First-principles data

AsB3In3P5 (space group P3m1), Si incorporated on the B sublattice (next to 3 As and 1 P), substituted fraction x = 1/9
functional: PET-OMat-S (machine-learned potential)
substitutional energy: -0.26 eV

ordered Al0.75In0.25N (space group Pm-3m)
functional: PBEsol+D3(BJ)
calculated E_g: 1.97 eV

CoPTa4 (space group P4/mcc), Te incorporated on the P sublattice, substituted fraction x = 1/4
functional: HSE06 hybrid DFT
remark: doubtful: it includes the strain energy of another functional's geometry
substitutional energy: 3.66 eV

PtAu (space group P4/mmm)
functional: DFT (PBEsol)
remark: doubtful: the cell and its end members may not have kept one structure
mixing enthalpy (reference states: Pt and Au, both in space group Fm-3m): 83.70 meV/atom

(10-10) Fe2Yb surface (space group P63/mmc), 4.3 Å thick layer
functional: optPBE-vdW
remark: 4f moments left out
magnetic moment: 1.57 μB per atom

Zr2SSe3 (space group Pmn21), sheet, 4 layers
functional: HSEsol
calculated direct band gap: 1.018 eV

AlAs2In5Sb4 (space group P1), neutral Sb monovacancy (site 4 of 4), 36-atom supercell
functional: r2SCAN meta-GGA
calculated energy separation between the highest filled and lowest empty states: 0.000 eV

(110) MoSbTi2 surface (space group P4/mmm), 12.0 Å thick layer
functional: r2SCAN meta-GGA
nearest-neighbor distance averaged over all atoms: 2.704 Å
slab thickness d between the centres of the outermost atoms: 10.62 Å
smallest interatomic separation: 2.579 Å

GeNb2SiSb2 (space group P-4m2), neutral Nb-on-Sb antisite, 24-atom cell, from the pure elements
functional: r2SCAN+SOC
E_f: 2.44 eV

Ti6RuFe, (100) film, about 11 Å thick ({110} on the underlying tetragonal axes), with Ni for the outermost Fe
functional: HISS
calculated E_g: 0.00 eV

(100) NiRhTaZn surface (space group I-4m2), 3.9 Å thick layer
functional: r2SCAN+rVV10
surface formation energy: 2.57 J m⁻²

ordered Hf0.5Ti0.5N (space group R3m), neutral N monovacancy (next to 3 Hf and 1 Ti), 28-atom supercell
functional: r2SCAN+SOC
DOS within ~0.4 eV of E_F: 0.379 states/eV per atom

(10-10) Ge2Ni3SiTi3 surface (space group P-62m), 5.3 Å thick layer
functional: DFT-LDA
remark: doubtful: it includes the strain energy of another functional's geometry
surface formation energy: 2.73 J m⁻²

Al2In2PSb3 (space group P1), Sn incorporated on the Sb sublattice (site 2 of 3), substituted fraction x = 1/12
functional: r2SCAN meta-GGA
lattice parameter along the a axis: 4.346 Å
lattice parameter b: 7.580 Å
unit-cell edge length c: 7.638 Å
avg. dopant–NN distance (4 neighbors): 2.704 Å
change in cell volume per atom: 0.002 %

Al4As3Ga3P4 (space group R3m)
functional: r2SCAN meta-GGA
lattice parameter along the a axis: 3.927 Å
unit-cell edge length c: 67.40 Å

WRh3 (space group C2/m), neutral Rh vacancy (site 2 of 3), 32-atom cell, Rh-rich
functional: SOGGA
remark: doubtful: it includes the strain energy of another functional's geometry
E_f: 3.36 eV

C40 tungsten disilicide, Sb incorporated on the Si sublattice, substituted fraction x = 1/18
functional: WC
remark: doubtful: it includes the strain energy of another functional's geometry
substitutional energy: 3.21 eV

CuHf4Si (space group P4/mcc), Y incorporated on the Hf sublattice, substituted fraction x = 1/16
functional: HSE06 hybrid DFT
substitutional energy: 0.55 eV

(100) ClCsO2 surface (space group Cmcm), 6.5 Å thick layer
functional: DFT (PBEsol)
surface formation energy: 0.18 J m⁻²

Al4Zr2C5 (space group R-3m), Bi substituting for Al (site 1 of 2), 1 in 12
functional: DFT-LDA
DOS within ~0.4 eV of E_F: 0.086 states/eV per atom

LuAgTe2 (space group P-3m1), I substituting for Te, 1 in 18
functional: PET-OMAD-S+D3(BJ) (machine-learned potential)
substitutional energy: -0.52 eV

ordered Cd0.75Hg0.25Te (space group P3m1), neutral Cd monovacancy (site 3 of 3), 32-atom supercell
functional: optB86b-vdW
remark: doubtful: the moment doesn't fit the electron count, so bands are partly filled on this k-mesh
total spin moment per cell: 0.556 μB
maximum local spin moment: 0.062 μB

(100) tetragonal Heusler FeRh2Sn surface, 6.1 Å thick layer
functional: r2SCAN meta-GGA
magnetic moment: 1.02 μB per atom

AgBO2 (silver metaborate) (space group I-42d), (110) slab, 8.2 Å thick layer
functional: DFT-LDA
ionisation energy: 6.05 eV

(110) CoGeRuTi surface (space group F-43m), 8.4 Å thick layer
functional: DFT (PBEsol)
DOS within ~0.2 eV of E_F: 0.475 states/eV per atom
maximum local spin moment: 0.000 μB

AcNaTe2 (space group R-3m)
functional: PET-MAD-S 1.6 (machine-learned potential)
volume per atom: 36.2 A^3/atom

Au2CuSn3 (space group P312), neutral Cu vacancy, 36-atom cell
functional: HSE06 hybrid DFT
DOS within ~0.4 eV of E_F: 0.332 states/eV per atom

BiSF (space group P3m1), sheet, 3 layers
functional: r2SCAN+D3(BJ)
remark: doubtful
thickness t measured between outermost atomic centres: 12.06 Å
mean interlayer distance: 4.788 Å

(010) Ag2AsS4Tl surface (space group I222), 10.1 Å thick layer
functional: v2-sregTM
electron affinity χ: 4.15 eV

Ga2Al2S2TeSe3 (space group P1)
functional: PET-OMAD-S (machine-learned potential)
volume per atom: 24.6 A^3/atom

CaMgPd (space group Pnma)
functional: r2SCAN meta-GGA
volume per atom: 22.3 A^3/atom

MgTiF6 (space group Fm-3m), In substituting for Mg, 1 in 4
functional: DFT (PBEsol)
total spin moment per cell: 1 μB
maximum local spin moment: 0.238 μB